Cs2CaPb2Te4 (space group C2/m) / PET-OMat-S (machine-learned potential) / bulk modulus K 14 GPa
CdGeO3 (space group R-3c), at 20 GPa / LDA / hole effective mass (harmonic mean over directions) 1.847 m₀